DFT results

According to ωB97X-D3(BJ), the transition state of the gas-phase protolysis BCl2OH + H2O → BCl(OH)2 + HCl (singlet path) has a B-Cl distance (breaking bond) of 2.31 Å, a B-Cl Mayer bond order (breaking bond) of 0.56, a H-O distance (breaking bond) of 1.15 Å, a H-O Mayer bond order (breaking bond) of 0.52, a B-O distance (forming bond) of 1.50 Å and a B-O Mayer bond order (forming bond) of 0.95.
According to ωB97X-D3(BJ), an intermediate species in the vapor-phase ligand exchange of TiH3Cl with BH3 producing TiH4 and BH2Cl (singlet, with both the old and the new bonds) has a B-Cl distance (bond that the reaction forms) of 1.91 Å and a B-Cl Mayer bond order (bond that the reaction forms) of 0.86.
According to ωB97X-V, the pre-reactive complex for gas-phase ligand exchange between WH3(O)Cl and BH3 to form WH4(O) and BH2Cl (singlet) has a B-Cl distance (bond that the reaction forms) of 3.59 Å and a B-Cl Mayer bond order (bond that the reaction forms) of 0.00.
According to ωB97X-D3(BJ), an intermediate species in the vapor-phase ligand exchange of WH2(O)Cl2 with BH3 producing WH3(O)Cl and BH2Cl (singlet, with both the old and the new bonds) has a B-Cl distance (bond that the reaction forms) of 1.87 Å and a B-Cl Mayer bond order (bond that the reaction forms) of 0.93.